{"compound": "Ir₂NiO₆", "space_group": "P4₂/mnm, no. 136", "system": "(001) facet, 18.5 Å thick film", "method": "DFT-LDA", "near-Fermi-level density of states (DOS, window half-width ≈ 0.2 eV) [states/eV per atom]": 0.717, "spin polarisation near the Fermi level [%]": 0.33, "maximum spin magnetic moment on a single atom [μ_B]": 1.100}
{"compound": "Cr2ZnC", "space_group": "R-3m", "method": "r²SCAN", "average volume per atom [Å³/atom]": 11.0}
{"compound": "MgPt₂Al", "space_group": "P4/mmm, no. 123", "system": "(110) facet, 8.2 Å thick film", "method": "r²SCAN", "near-Fermi-level density of states (DOS, window half-width ≈ 0.2 eV) [states/eV per atom]": 0.385}
{"compound": "MgCdZn₂Te₄", "space_group": "Pm, no. 6", "system": "As-for-Te substitution (next to 1 Cd, 2 Mg and 1 Zn), 6.25% As substitution", "method": "r²SCAN", "remark": "doubtful", "net spin magnetisation per cell [μ_B]": 0.500, "maximum spin magnetic moment on a single atom [μ_B]": 0.101}
{"compound": "Sn₃PtS₈", "space_group": "P2/m, no. 10", "method": "HSE06+D3", "average spacing between adjacent layers [Å]": 5.931}
{"compound": "Pt3Sb2", "space_group": "Ibam", "system": "(110) surface, 16.7 Å film", "method": "HSE", "electron work function [eV]": 4.66}
{"compound": "TaNbMoAl9", "space_group": "Cm", "system": "neutral Al vacancy (next to 8 Al, 2 Nb and 2 Ta), 36-atom cell, from the pure elements", "method": "PET-OMat-S (machine-learned potential)", "defect formation enthalpy ΔHf [eV]": 1.71}
{"compound": "NbMoSe₄", "system": "neutral missing Se atom (next to 2 Mo and 1 Nb) in a sheet, relative to the pure elements, supercell of 36 atoms", "method": "optB88-vdW", "remark": "doubtful: it includes the strain energy of another functional's geometry", "defect formation enthalpy ΔHf [eV]": 2.48}
{"compound": "Hf₄ZrSTe₉", "system": "neutral missing Te atom (site 4 of 9) in a sheet, relative to the pure elements, supercell of 30 atoms", "method": "rev-vdW-DF2", "remark": "doubtful: it includes the strain energy of another functional's geometry", "defect formation enthalpy ΔHf [eV]": 2.82}
{"compound": "HgTl", "system": "thin (110)-oriented layer, thickness of about 11 Å, with substitution of the outermost Hg by Li", "method": "r²SCAN", "remark": "doubtful", "near-Fermi-level density of states (DOS, window half-width ≈ 0.2 eV) [states/eV per atom]": 0.426}
{"compound": "Ti₆In₂N", "space_group": "P4/mmm, no. 123", "system": "Pb-for-In substitution, substitution level 1/8", "method": "r2SCAN+SOC", "near-Fermi-level density of states (DOS, window half-width ≈ 0.4 eV) [states/eV per atom]": 1.097}
{"compound": "CdZn₂S₂Se", "space_group": "R3m, no. 160", "system": "(112̄0) facet, 3.9 Å thick film", "method": "HSE", "conduction band minimum below the vacuum level [eV]": 3.15}